Computed values

Calculations on a Zr atom (bonded to 6 O at 2.03 to 2.63 Å; 4.4 Å from the defect's centre; 6.0 Å into the amorphous Hf0.5Zr0.5O2 from the interface) at interstitial H (charge +1; 4.6 Å into the amorphous Hf0.5Zr0.5O2 from the interface) in a stack of a-Hf0.5Zr0.5O2-coated a-SiO2 with HSE06 ΔSCF (remark: atoms' shifts narrowly missed their lab check; one small model of the interface) yield a Zr 3d binding energy shift relative to the average inside the defect-free amorphous Hf0.5Zr0.5O2 of 0.47 eV.

With r2SCAN ΔSCF, we obtain for the La_Zr-V_O associate in monoclinic O2Zr (space group P2_1/c, #14) (charge -1, on the O site with 3 Zr at 2.05 to 2.16 Å, atom: Zr with 6 O at 2.10 to 2.36 Å, 2.0 Å from the defect) (remark: such values missed their lab check, which had only other elements) an EB(Zr 3d) − EB(Zr 3d, perfect crystal) of -1.22 eV, an initial-state Zr 3d binding-energy shift with respect to the pristine crystal of -0.55 eV and a final-state term of the Zr 3d CLS (referenced to the defect-free bulk) of -0.67 eV.